| crystal | symmetry | case | method | remark | result | measured |
|---|---|---|---|---|---|---|
| rock-salt ZnSe | - | - | r2SCAN meta-GGA | - | density of states within about 0.2 eV of the Fermi level 0.269 states/eV per atom; mean Fermi velocity 4.224 10⁵ m/s; energy relative to the zinc blende structure 321.9 meV/atom | - |
| rhombohedral LaPd2Sn | R-3m, no. 166 | - | r2SCAN meta-GGA | - | density of states within about 0.2 eV of the Fermi level 0.664 states/eV per atom; mean Fermi velocity 5.047 10⁵ m/s; Drude plasma energy (mean over directions) 5.185 eV; Drude plasma energy (in the basal plane) 5.769 eV; Drude plasma energy (along c) 3.754 eV; resistivity times mean free path, ρλ (mean over directions) 11.75 10⁻¹⁶ Ω m² | - |
| tetragonal PdNiGe | P4/nmm, no. 129 | +1% uniaxial strain along [110] | r2SCAN+rVV10 | - | density of states within about 0.2 eV of the Fermi level 0.160 states/eV per atom; energy relative to the unstrained cell 0.870 meV/atom; uniaxial stress, positive in tension 2.070 GPa | - |
| trigonal GaGe2SbSe5 | P3m1, no. 156 | on the lattice of ScGe2SbSe5 | HSE06 hybrid DFT | - | density of states within about 0.2 eV of the Fermi level 0.161 states/eV per atom | - |
| InVO2 | R-3m | +1.5% shear strain between [0001] and [1-100] | DFT (PBEsol) | - | density of states within about 0.2 eV of the Fermi level 0.811 states/eV per atom; mean Fermi velocity 2.060 10⁵ m/s; spin polarisation near the Fermi level 83.16 %; largest spin moment on one atom 1.354 μB; energy relative to the unstrained cell 0.219 meV/atom; shear stress 0.362 GPa | - |
| cubic ScCdNi4 | F-43m, no. 216 | -1% uniaxial strain along [001] | HSE06 hybrid DFT | - | density of states within about 0.2 eV of the Fermi level 0.443 states/eV per atom; energy relative to the unstrained cell 0.535 meV/atom; uniaxial stress, positive in tension -1.335 GPa | - |
| trigonal Ta2TiWC2 | P3m1, no. 156 | - | DFT-LDA | - | density of states within about 0.2 eV of the Fermi level 0.249 states/eV per atom | - |
| hexagonal La2PdCuGe2 | P-6m2, no. 187 | at 6 GPa | DFT-LDA | - | density of states within about 0.2 eV of the Fermi level 0.693 states/eV per atom | - |
| MnGa2O4 | P-3m1 | - | vdW-DF2 | not the ground state | density of states within about 0.2 eV of the Fermi level 0.282 states/eV per atom; spin polarisation near the Fermi level 82.15 %; largest spin moment on one atom 4.318 μB | MnGa2O4 (cubic, Fd-3m): ordered moment 3.6 μB (for Mn, 4.2 K) |
| orthorhombic IrPt2Al3 | Cmmm, no. 65 | - | r2SCAN+rVV10 | - | density of states within about 0.2 eV of the Fermi level 0.323 states/eV per atom | - |
| tetragonal HfAg2 | P4/nmm, no. 129 | at 5 GPa | r2SCAN meta-GGA | - | density of states within about 0.2 eV of the Fermi level 0.332 states/eV per atom | - |
| hexagonal LaZn2Ga3 | P6/mmm, no. 191 | - | DFT (PBEsol) | - | density of states within about 0.2 eV of the Fermi level 0.409 states/eV per atom; shear modulus (Hill average) 32.57 GPa; Young's modulus (Hill average) 85.71 GPa; elastic constant C11 118.8 GPa; elastic constant C12 50.61 GPa; elastic constant C13 53.75 GPa | - |